compound; symmetry; method; result
As2Te2O9; Cc, #9; DFT-r2SCAN; "Te 5p orbital occupancy per atom 1.8; band center ε_5p − E_VBM of occupied Te states -5.07 eV; O 2p orbital occupancy per atom 4.9; band center ε_2p − E_VBM of occupied O states -2.97 eV"
La2Pd3GaSi4; P-4m2, #115; DFT-r2SCAN; "Ga 4s orbital occupancy per atom 1.0; barycentre of the filled part of the Ga 4s band referenced to the Fermi energy -7.30 eV; Ga 4p orbital occupancy per atom 2.1; barycentre of the filled part of the Ga 4p band referenced to the Fermi energy -4.27 eV; Si 3p orbital occupancy per atom 2.8; barycentre of the filled part of the Si 3p band referenced to the Fermi energy -3.40 eV"
SrMn3(PO4)3; Imma, #74; r²SCAN+U; "Mn 3d orbital occupancy per atom 5.1; band center ε_3d − E_VBM of occupied Mn states -2.83 eV; P 3p orbital occupancy per atom 1.0; band center ε_3p − E_VBM of occupied P states -6.31 eV; O 2p orbital occupancy per atom 5.1; band center ε_2p − E_VBM of occupied O states -4.17 eV"
Rb2NaCdCl5; Cmc21, #36; r²SCAN+rVV10 shifted to the HSE06 gap; "direct absorption onset at α = 1 μm⁻¹ 5.10 eV; calculated blueshift of the absorption onset from the bandgap 0.18 eV; direct absorption onset at α = 10 μm⁻¹ 5.89 eV; absorption coefficient at 589 nm from direct transitions 0.00 per μm; ideal solar cell efficiency η (thickness L = 0.5 μm, direct absorption) 0.0 %"
CsRe3O6F10; P-1; DFT-r2SCAN; "Bader volume averaged over Cs sites 35.8 Å3; Bader volume averaged over Re sites 9.0 Å3; Bader volume averaged over O sites 17.5 Å3; Bader volume averaged over F sites 15.1 Å3"
CaLa5Pt6; Immm, #71; DFT-r2SCAN; "ε″ (interband, 3 eV) 12; ε″ (interband, 5 eV) 12"
MnSnS2; R-3m, #166; DFT-r2SCAN; "R(450 nm) 48 %; R(550 nm) 53 %; R(633 nm) 52 %; R(650 nm) 52 %"
K2U2HfTe6; C2/m; r²SCAN+rVV10; calculated energy gap including spin-orbit interaction 0.00 eV
Zr11VO24; Pmm2, #25; r²SCAN+U; "average Bader charge of Zr 2.70 e; average Bader charge of V 2.21 e; average Bader charge of O -1.33 e"
Ti3Ru; Immm, #71; DFT-r2SCAN; Ti–Ru nearest-neighbor distance 2.57 Å
C10H8MnO6; C2/c, #15; r²SCAN+rVV10 shifted to the HSE06 gap; "real part of the refractive index for E ∥ b at 589 nm 1.62; refractive index (589 nm, 17° from c) 1.78; n(589 nm) at 25° from the a axis 1.97"
C10H10O4; P-1; r²SCAN + SOC; r2SCAN band gap with spin-orbit coupling 1.69 eV